Calculated properties

r²SCAN gives rhombohedral Ta4Nb2Mo3W3 [R-3m] (2/2 SL) a density of states within about 0.4 eV of the Fermi energy of 0.647 states/eV per atom.
r²SCAN gives hexagonal Ti2SeS [P-6m2] (4/4 SL) a density of states within about 0.4 eV of the Fermi energy of 0.305 states/eV per atom.
MVS predicts that Hf2CuPd [P21/m] (2 + 2 superlattice) has a density of states within about 0.4 eV of the Fermi energy of 0.471 states/eV per atom.
r²SCAN predicts that orthorhombic Au2Ti [Cmcm] has a density of states within about 0.4 eV of the Fermi energy of 0.654 states/eV per atom, an electron spin polarization in an energy window around EF of 13.13 % and a highest spin moment of any atom of 0.744 μB.